First-principles data

orthorhombic silver tantalum molybdenum sulfide (AgTaMoS$_4$) in Pmma by r2SCAN+rVV10 -> cell volume per atom 20 Å3/atom
AlZr$_3$C$_2$ MAX phase, neutral Al vacancy defect (Vac$_{Al}$) by r2SCAN -> change in net magnetic moment per vacancy 0.00 μB
orthorhombic rubidium aluminum titanium oxide (RbAlTiO$_4$) in Pna2$_1$ by r2SCAN -> net magnetization 0.0 μ_B/atom
orthorhombic intermetallic Nb$_5$Co in Cmmm, (1 1 1)-oriented surface, nonmagnetic calculation by r2SCAN -> surface formation energy 2.5 J/m²
tetragonal tungsten lead arsenide (W$_9$PbAs$_2$) in P4/mmm by r2SCAN -> cell volume per atom 17 Å3/atom
cubic beryllium antimonide (Be$_{13}$Sb) in Fm$\bar{3}$c by r2SCAN -> rigidity modulus 80 GPa, elastic modulus 190 GPa
hexagonal actinium silicide (AcSi$_2$) in P6/mmm by r2SCAN+rVV10 -> enthalpy of formation -0.6 eV per atom
triclinic Mg$_5$Zn$_{11}$O$_{16}$H$_{15}$F$_{15}$ in P1 by r2SCAN -> cell volume per atom 9 Å3/atom
tetragonal ZrGa$_6$ZnCu$_{16}$B$_8$S$_{32}$ in P$\bar{4}$ by r2SCANh -> bandgap calculated with spin–orbit coupling (SOC) 1.56 eV, ρ$_{calc}$ 4.27 g/cm³, formation energy ΔE$_{cp}$ relative to the most competing phases 24 meV per atom
CaMg2Mn2(CN2)5 in P-1 by r2SCAN+rVV10 -> cell volume per atom 12 Å3/atom
CrTi4O11 in P21/m, (100) surface by band alignment in G0W0 (on r2SCAN's bands) -> ionization energy (G0W0) 9.01 eV, EA (G0W0, most stable surface) 6.58 eV
BaNiO2 in Pnma, (1 1 0) slab, non-spin-polarized by r2SCAN+rVV10 -> surface formation energy 0.9 J/m²